DFT results

Formula; Space group; Case; Method; Enthalpy of solution of Os [eV]; Os dissolution enthalpy under solute-saturated conditions [eV]; ΔV per Os atom [Å^3]
MoTi5N6; C2/m, #12; Os in dilute solid solution; r²SCAN; 2.85; 2.92; 0.1
Ir2Fe3; C2/m, #12; Os in dilute solid solution; r²SCAN; 0.36; 0.36; 2.4
InTi3C2 MAX phase; -; Os in dilute solid solution; GGA-PBEsol; 0.56; 0.60; -3.4
ScHf5N4; C2/m; dilute Os solute; r²SCAN; 2.32; 3.75; -7.4